## Na3AgLi2Sb2 in P3m1
r2SCAN+D3(BJ) results
remark: doubtful: the cell and its end members may not have kept one structure
energy of mixing from Na2LiSb and Ag2LiSb in the P63/mmc structure: 5.419 meV/atom